With optB88-vdW//rev-vdW-DF2, we obtain for the reaction MoH2(Cp)* → MoH2* + (Cp)* on Mo(111) (remark: the same calculation in rev-vdW-DF2 missed its lab check) an intrinsic activation energy of the surface step, from the adsorbed reactant of 0.90 eV.
Calculations on NH$_2$NH* → NH$_2$* + NH* on Ru(10$\bar{1}$5) with r2SCAN+rVV10//rev-vdW-DF2 (remark: the same calculation in rev-vdW-DF2 missed its lab check) yield an intrinsic activation energy of the surface step, from the adsorbed reactant of 0.71 eV.